{"compound": "Hf", "space_group": "P63/mmc", "system": "cleavage on the (10-11) plane, cut between atomic planes 2.02 Å apart", "method": "DFT (r2SCAN)", "remark": "r2SCAN probably overstates the clean faces' magnetism", "maximum atomic moment m_max at a rigid cleavage opening of 0.8 Å [Bohr magnetons]": 0.24, "maximum atomic moment m_max at a rigid cleavage opening of 1.05 Å [Bohr magnetons]": 0.24, "maximum atomic moment m_max at a rigid cleavage opening of 3.6 Å [Bohr magnetons]": 0.14, "max. atomic magnetic moment (rigid cleavage, fully separated) [Bohr magnetons]": 0.24}